Computed values

| Compound | Symmetry | System | Theory | Remark | Result | measured |
|---|---|---|---|---|---|---|
| SrInGe | C2/m | - | PBEsol | without LO-TO splitting | highest-frequency Γ mode without LO–TO splitting 167 cm^-1 | - |
| thortveitite (Sc2Si2O7) | C2/m | +1.2% biaxial strain in the (001) plane | r2SCAN | - | strain energy per atom 2.538 meV per atom; mean in-plane stress (negative in compression) 2.921 GPa | - |
| Pt3Hf2Ca | P4/mmm | - | PBEsol | - | volume per atom 19.3 Å³/atom | - |
| zinc-blende aluminum arsenide | F-43m | +2% biaxial strain parallel to (111) | r2SCAN+D4 | - | lowest optical phonon frequency at Γ (imaginary shown as negative) 345.8 cm^-1; average high-frequency dielectric constant 8.321; long-wavelength index of refraction (isotropic average) 2.885; refractive index difference n_e − n_o -0.043 | unstrained AlAs (F-43m): electronic permittivity = 8.16 (300 K); unstrained AlAs (zincblende, F-43m): refractive index = 3.1 (300 K) |
| lithium hexafluorotitanate | P-31m | - | LDA | doubtful: it includes the strain energy of another functional's geometry | formation energy per atom -3.44 eV per atom | - |
| Ga2InBSb4 | Pm | - | WC | doubtful: it includes the strain energy of another functional's geometry | formation energy per atom 0.14 eV per atom | - |
| OsTlOCl4 | C2/m | - | SCAN+rVV10 | - | volume per atom 21.5 Å³/atom | - |
| NiAgYB2C | I-4m2 | - | N12 | - | formation energy per atom -0.25 eV per atom | - |
| chalcopyrite FeAgSe2 | I-42d | - | r2SCAN | - | calculated energy gap 0.67 eV | band gap = 0.23 eV (chalcopyrite) |
| cubic BAs | F-43m | -2% uniaxial strain along [001] | PET-OMAD-S+D3(BJ) (machine-learned potential) | - | strain energy per atom 3.334 meV per atom; stress along the uniaxial loading direction (positive for tension) -3.980 GPa | - |
| Fe3V | Pm-3m | - | SevenNet-0 (machine-learned potential) | - | volume per atom 11.1 Å³/atom | - |
| discandium carbide | R-3m | - | r2SCAN+rVV10 | - | density of states N(E) averaged over approximately E_F ± 0.4 eV 0.614 states/eV per atom | - |